Computed values

We ran LDA on a rutile TiO<sub>2</sub> supercell (16 formula units) containing 1 oxygen vacancy and 2 Ga substituting for Ti (lowest arrangement found, stress-free, space group Cm, the ideal rutile cell's axes a ≤ b) (remark: not checked against measurements; functionals disagree on how polar it is; undoped rutile TiO2 comes out much too soft; includes local shifts around the defects) and found that its mean polar displacement of Ti along a is 0.014 Å, its mean polar displacement of Ti along b is 0.014 Å and its mean polar displacement of Ti along c is 0.025 Å.

We ran harmonic transition-state theory on rev-vdW-DF2 on CH<sub>2</sub>NH<sub>2</sub>* → CH<sub>2</sub>NH* + H* on Co/Si-terminated CoSi(100) (remark: this method missed its lab check on barriers) and found that its log10 of the forward rate constant in s⁻¹ (200 °C) is 1.7, its log10 of the forward rate constant in s⁻¹ (300 °C) is 3.7, its log10 of the forward rate constant in s⁻¹ (400 °C) is 5.2 and its log10 of the backward rate constant in s⁻¹ (300 °C, per site at unit coverages) is 2.4.

We ran LC-ωPBE-D3(BJ)/SMD//B3LYP-D4 on silicon–fluorine bond hydrolysis in Si(OH)<sub>3</sub>-F by liquid water (3 further explicit waters, in pure water, an alternative to the lowest path found, associative path) (remark: this method missed its lab check) and found that its Gibbs energy barrier at 25 °C (largest rise from the reactants or any minimum reached first) is 77.6 kJ/mol.

We ran transition-state theory on rev-vdW-DF2//r2SCAN+rVV10 on the reaction MoCl5 → MoCl4* + Cl* at a full inhibitor layer of C6H6 (bound by C6H6 → C6H5* + ½ H2; 2.6 per nm²), less one molecule per cell, on clean (110) facet of Mo (1.54 nm² cell, gas at 10 Pa) (remark: not checked against measurements; its electronic state is in doubt; no saddle was found; the product can fall back, so it assumes a further step that takes 1 s; the products lie above the transition state; with estimated vibrations) and found that its log10 of the net rate per site in s⁻¹, ignoring competing reactions (250 °C) is -1.8, its log10 of the net rate per site in s⁻¹, ignoring competing reactions (400 °C) is -1.4 and its log10 of the net rate per site in s⁻¹, ignoring competing reactions (550 °C) is -1.1.

We ran r2SCAN molecular dynamics on a struck Mg lattice atom in MgO [Fm-3m] (bonded to 6 O, 184-atom cell at 0 K, kicked about 3° off [111], 52° from pointing at a bonded neighbour, on a line that passes 0.2 Å from the O atom 3.6 Å ahead) and found that its greatest kinetic energy of any other atom (after a recoil of 11.9 eV) is 0.9 eV, its greatest kinetic energy of any other atom (after a recoil of 14.3 eV) is 1.2 eV, its greatest kinetic energy of any other atom (after a recoil of 17.2 eV) is 2.6 eV, its greatest kinetic energy of any other atom (after a recoil of 20.6 eV) is 4.1 eV, its greatest kinetic energy of any other atom (after a recoil of 24.8 eV) is 6.6 eV and its greatest kinetic energy of any other atom (after a recoil of 29.7 eV) is 10.0 eV.

We ran transition-state theory on optB88-vdW//r2SCAN+rVV10 on the reaction C2H5S* → C2H4 + S* + H* at a full inhibitor layer of ethanethiol (bound by EtSH + OH* → C2H5S* + H2O; 3.3 per nm²) on amorphous HfO2 with 6.7 OH per nm² (1.19 nm² cell) (remark: r2SCAN+rVV10 missed its lab check on layers' densities and losses; one patch of a glass that a learned potential made; the reference surface relaxed to a lower form; with estimated vibrations) and found that its log10 of the rate constant of the forward reaction in s⁻¹ (250 °C) is -5.1.

We ran TASK on MgCu2 [Fd-3m] (remark: not checked against measurements) and found that its Fermi surface area summed over both spins is 38.6 Å⁻², its mean Fermi velocity is 10.2 ×10⁵ m/s and its density of states at the Fermi level is 0.358 states/(eV atom).

When the gas-phase dissociative electron attachment e⁻ + Ta(NMe2)3 → Ta(NMe2)2⁻ + NMe2 is calculated with PBE0-D3(BJ)//ωB97X-D3(BJ) (remark: not checked against measurements), the thermochemical threshold energy at 0 K is 3.52 eV.

When a C atom (in a molecule with no bond to the surface; bonded to 2 C and N) of intact adsorbed aniline on hydroxylated α-Al2O3(0001), with 15.3 bridging OH per nm² (coverage 0.73 per nm²) is calculated with HSE06 ΔSCF on r2SCAN+rVV10 geometries (remark: not checked against measurements), the core-level C 1s binding-energy shift (relative to C bonded to N and 2 C in gaseous aniline) is -0.61 eV.

We ran transition-state theory on r2SCAN+rVV10 on one CO2 molecule in Si<sub>22</sub>C<sub>22</sub>O<sub>33</sub>H<sub>66</sub> supercell representing low-k OSG (SiCOH) with one terminal methyl per Si (at one cell's bottleneck, centred 2.23 Å from the nearest atom of the undisturbed glass, closest contact O to H 2.40 Å) (remark: not checked against measurements; the glass is a bond-switching model; one of the path's saddles is unconfirmed, so the barrier may be too low; uncertain by an order of magnitude or more; a real film may be far more permeable) and found that its log10 of the permeability in mol/(m s Pa) (that cell's, dilute gas, 25 °C) is -13.6, its log10 of the permeability in mol/(m s Pa) (that cell's, dilute gas, 200 °C) is -13.8 and its log10 of the permeability in mol/(m s Pa) (that cell's, dilute gas, 400 °C) is -13.8.

When the gas-phase dissociative ionization e⁻ + ZrCl3(OSiMe3) → ZrCl3 + OSiMe3⁺ (rearranged) + 2 e⁻ is calculated with B2GP-PLYP-D3(BJ)//ωB97X-D3(BJ) (remark: not checked against measurements), the thermochemical threshold energy at 0 K is 11.87 eV.

When rock-salt LuTe [Fm-3m] (r2SCAN structure) is calculated with r2SCAN + SOC (remark: without dispersion, so weakly bound layers or chains may lie too far apart; the lattice has imaginary phonons at 295 K in one or more functionals), the ballistic conductance per area (across the (001) plane) is 0.571 ×10¹⁵ S/m², the ballistic conductance per area (across the (110) plane) is 0.643 ×10¹⁵ S/m² and the ballistic conductance per area (across the (111) plane) is 0.679 ×10¹⁵ S/m².

We ran RPBE on AuAl [P2<sub>1</sub>/m] (remark: not checked against measurements) and found that its ballistic conductance per area (across the (001) plane) is 0.648 ×10¹⁵ S/m², its ballistic conductance per area (across the (100) plane) is 0.418 ×10¹⁵ S/m², its ballistic conductance per area (across the (010) plane) is 0.487 ×10¹⁵ S/m², its ballistic conductance per area (across the (110) plane) is 0.499 ×10¹⁵ S/m², its ballistic conductance per area (across the (101) plane) is 0.570 ×10¹⁵ S/m² and its ballistic conductance per area (across the (011) plane) is 0.552 ×10¹⁵ S/m².

When the reaction Ir(EtCp)(cod)* → Ir(cyclo[CCH2CH2CHCHCH2CH2CH])(EtCp)* + H* on Ir(111) precovered with 0.6 (EtCp) per nm² (1.61 nm² cell, cod: 1,5-cyclooctadiene) is calculated with r2SCAN+rVV10//rev-vdW-DF2 (remark: the same calculation in rev-vdW-DF2 missed its lab check on clean surfaces' barriers; any barrier to entering the layer is left out), the energy of the transition state relative to the gas-phase reactant is -1.09 eV.

We ran transition-state theory on r2SCAN+rVV10 on the reaction MoO2Cl2 → MoO2Cl* + Cl* at a full inhibitor layer of (dimethylamino)trimethylsilane (bound by SiMe3(NMe2) → SiC5H14N* + ½ H2; 1.8 per nm²) on clean (111) facet of Pt (1.67 nm² cell, gas at 10 Pa) (remark: not checked against measurements; with estimated vibrations) and found that its log10 of the reverse rate constant in s⁻¹ (400 °C) is 11.7 and its log10 of the forward rate per site in s⁻¹, ignoring the reverse reaction (400 °C) is 4.2.

We ran B3LYP-D4/C-PCM on the second intermediate in the aqueous cleavage of the Ge-O bond of GeCl2(OH)-OGeH3 (a cluster model of GeO2) by HF (3 further explicit waters, etchant at 1 mol/L, associative path; at this point: adduct) and found that its Ge-O distance (bond to the leaving group) is 1.958 Å, its Ge-F distance (new bond) is 1.836 Å and its angle between the new bond and the bond to the leaving group is 178 degrees.

When 3-hexyne adsorbed on hydroxylated anatase TiO2(001), with 4.7 terminal OH per nm² (coverage 0.78 per nm², intact) is calculated with r2SCAN+rVV10 (remark: not checked against measurements; the real surface's reconstruction is left out), the adsorption energy (negative if bound) is -0.74 eV.

When the reaction SiH2Cl* → SiHCl* + H* (decomposition of an adsorbed fragment; the group's H moves to a surface Si atom that is three or more bonds from its site, and its Si atom bonds to a surface Si atom that is two bonds from its site) at the two atoms of one dimer (Si-SiH2Cl and Si-Cl) on otherwise clean Si(001)-2×1, with one C atom just under the site (2.36 nm² cell) is calculated with transition-state theory on rev-vdW-DF2//r2SCAN+rVV10 (remark: r2SCAN+rVV10 missed its lab check on barriers), the log10 of the rate constant of crossing the barrier in s⁻¹ (400 °C) is 6.3, the log10 of the rate constant of crossing the barrier in s⁻¹ (600 °C) is 7.8, the log10 of the rate constant of crossing the barrier in s⁻¹ (800 °C) is 8.7 and the log10 of the rate constant of crossing the barrier in s⁻¹ (1000 °C) is 9.3.

When gaseous MoO2(OiPr)⁺ (singlet, cation of: isopropoxodioxomolybdenum) is calculated with ωB97X-D3(BJ), the zero-point energy is 2.872 eV.

We ran DD-PBE0 on HSE06 geometries on O on N's site next to a vacancy of N in Si2N2O [Cmc21] (charge -1, spin 1/2, about C1 symmetry, nucleus: Si with 1 O at 1.68 Å, 2 N at 1.76 to 1.80 Å and 1 Si at 2.36 Å, 2.36 Å from the atom with the most spin) (remark: the isotropic part lacks core polarization) and found that its isotropic ²⁹Si hyperfine coupling a is -153 MHz and its axial ²⁹Si hyperfine coupling b (A∥ = a + 2b) is -17.9 MHz.

When the reaction N2O* → NO* + N* on Ru(0001) precovered with 1.9 (EtCp) per nm² (1.59 nm² cell) is calculated with optB88-vdW//rev-vdW-DF2 (remark: the same calculation in rev-vdW-DF2 missed its lab check on clean surfaces' barriers; the clean surface's value is doubtful; the clean surface's cell may differ in width), the energy of the transition state less that on the clean surface, both relative to the gas is -0.28 eV.

We ran optB88-vdW//r2SCAN+rVV10 on H2 adsorbed on a full inhibitor layer of ethanol (bound by EtOH → C2H5O* + ½ H2; 6.7 per nm²) on TiN (100), bare (1.78 nm² cell) (remark: r2SCAN+rVV10 missed its lab check on layers' densities and losses) and found that its molecular adsorption energy (negative if bound) is 0.03 eV.

We ran r2SCAN on an O atom (bonded to 4 In; 2.92 Å from the defect) at interstitial H (charge -1; as H on metal; nearest metals In at 1.9 Å, In at 2.0 Å, In at 2.9 Å, In at 3.0 Å and In at 3.2 Å) in am-In<sub>2</sub>O<sub>3</sub> (remark: not checked against measurements; a learned potential made the glass; usually not the lowest form at this charge; without the cell's charged background, about 0.2 eV higher per unit of positive charge; with the core hole its sign may differ) and found that its initial-state O 1s binding-energy shift (relative to its element's mean in the defect-free film) is -0.47 eV and its initial-state O 1s binding-energy shift (relative to the same atom without the defect) is -0.31 eV.

When thermal ALD of Rh on Rh(111) from Rh(C2H4)2Cp, then CH3CH2I, then H2 (doses: 10 Pa for 2 s then 100 Pa for 10 s then 100 Pa for 10 s, with 5 s purges) is calculated with a mean-field microkinetic model on rev-vdW-DF2 (worse than guessing on published processes) (remark: this model missed its lab check; the model has no sink for the precursor's carbon, so any that stays limits growth; no sign that the precursor is stable; the precursor may go on decomposing, so the real window may end far lower; the film may be impure; by-products leave only because the model's crowding weakens their binding), the highest temperature of the ALD window (scanned from 50 to 400 °C) is 400 °C.